| Crystal | Symmetry | Case | Theory | Remark | Surface energy [J/m2] |
|---|---|---|---|---|---|
| RhPO4(112) surface | Cmcm, orthorhombic | - | r²SCAN | - | 1.33 |
| Hf2W3Ru(01-12) surface | R-3m, rhombohedral | - | r²SCAN | - | 3.09 |
| Th4Os3(110) surface | I-43d, cubic | - | r²SCAN | - | 1.21 |
| Pt2RhO6 | P42/mnm | (113) surface | r²SCAN | - | 2.18 |
| KMo2O5(100) surface | C2/m, monoclinic | - | r²SCAN | - | 0.21 |
| NbZnGaAl(112) surface | I-4m2, tetragonal | - | r²SCAN | - | 1.66 |
| Zr37N38(10-11) surface | R-3, rhombohedral | - | r²SCAN | - | 2.00 |
| Fe2Ag3B(001) surface | P2_1/m, monoclinic | - | r²SCAN | - | 0.91 |
| Ba6Cu4Sc3InO10Se4(110) surface | Amm2, orthorhombic | - | r²SCAN | - | 0.84 |
| Ga4GeSiTe4(10-18) surface | P3m1, trigonal | - | r²SCAN+rVV10 | may be polar | 0.57 |
| TaSi4N7(110) surface | F-43m, cubic | - | r²SCAN | - | 1.79 |
| CdTe3(10-13) surface | P-3m1, trigonal | - | r²SCAN+rVV10 | perhaps lowered by a distortion | 0.07 |
| Cs2Cu3Au3S4(01-13) surface | P-3m1, trigonal | - | r²SCAN+rVV10 | may be polar | 0.53 |
| NbPtAl(110) surface | F-43m, cubic | - | r²SCAN | - | 2.38 |
| TlAg7Bi8F32(001) surface | P4/mmm, tetragonal | - | r²SCAN | - | 0.41 |
| NbVCo2Si2(201) surface | P-4m2, tetragonal | no spin | r²SCAN | may be polar | 2.77 |